Crystal	Space group	System	Theory	Remark	Result
CoNi₂Si₆	Immm, no. 71	-1% (001) biaxial strain	GFN1-xTB (tight binding)	-	energy relative to the unstrained cell 1.293 meV/atom; mean in-plane stress, positive in tension -1.624 GPa
Hf₃Mo₂CrN₆	P3m1, no. 156	+2% strain along the [112̄0] axis, no transverse cell relaxation	SevenNet-l3i5 (machine-learned potential)	not the ground state	energy relative to the unstrained cell 4.460 meV/atom; uniaxial stress, positive in tension 6.552 GPa
YInN2	C2/m	+1% uniaxial strain along [100]	MACE-MPA-0 (machine-learned potential)	-	energy relative to the unstrained cell 1.102 meV/atom; uniaxial stress, positive in tension 2.524 GPa
VTaC₂	P6̄, no. 174	+2.4% (112̄0) biaxial strain	DFT (PBE)	-	energy relative to the unstrained cell 12.23 meV/atom; mean in-plane stress, positive in tension 6.460 GPa
HfSi2O6	C222	-2.4% biaxial strain in the (100) plane, other dimensions held	DFT (PBEsol)	-	energy relative to the unstrained cell 14.97 meV/atom; mean in-plane stress, positive in tension -5.447 GPa
L12 Fe3Pt	Pm-3m	-1% biaxial strain in the (001) plane	CHGNet 0.3.0 (machine-learned potential)	-	energy relative to the unstrained cell 0.245 meV/atom; mean in-plane stress, positive in tension -0.323 GPa
MgZn3SnO6	R3m	+1% uniaxial strain along [1-100], other dimensions held	SevenNet-l3i5 (machine-learned potential)	-	energy relative to the unstrained cell 0.797 meV/atom; uniaxial stress, positive in tension 2.054 GPa
A-type gadolinium sesquioxide	-	+1% (0001) biaxial strain	rigid-ion Morse (force field)	-	energy relative to the unstrained cell 1.762 meV/atom; mean in-plane stress, positive in tension 1.861 GPa
BaPbLaPO6	F-43m	+2% biaxial strain in the (001) plane	DFT (PBEsol)	-	energy relative to the unstrained cell 9.118 meV/atom; mean in-plane stress, positive in tension 5.475 GPa
Ti2NbGe6	C222	-2% biaxial strain in the (010) plane	DFT (r2SCAN)	doubtful	energy relative to the unstrained cell 14.69 meV/atom
ordered W₀.₅Mo₀.₅N	P3̄m1, no. 164	-1% (0001) biaxial strain	SevenNet-l3i5 (machine-learned potential)	-	energy relative to the unstrained cell 3.836 meV/atom; mean in-plane stress, positive in tension -6.130 GPa
cubic barium zirconium oxide	-	uniaxial strain ∥ [110]: -0.8%	rigid-ion Morse (force field)	-	energy relative to the unstrained cell 0.709 meV/atom; uniaxial stress, positive in tension -1.923 GPa
BiSb₃Se₂Te₄	Cm, no. 8	+2.25% strain along the [010] axis, no transverse cell relaxation	rev-vdW-DF2	-	energy relative to the unstrained cell 3.692 meV/atom; uniaxial stress, positive in tension 1.572 GPa
calcium gallium sulfide	Cccm, no. 66	+1.5% strain along the [100] axis, no transverse cell relaxation	DFT (PBEsol)	-	energy relative to the unstrained cell 1.760 meV/atom; uniaxial stress, positive in tension 1.944 GPa
H₂CdGeO₄	Pm, no. 6	-2% (001) biaxial strain	SevenNet-l3i5 (machine-learned potential)	-	energy relative to the unstrained cell 5.010 meV/atom; mean in-plane stress, positive in tension -4.357 GPa
ordered Sn₀.₂₅Ge₀.₇₅O₂	C2/m, no. 12	-1% (001) biaxial strain	rigid-ion Morse (force field)	-	energy relative to the unstrained cell 2.992 meV/atom; mean in-plane stress, positive in tension -4.829 GPa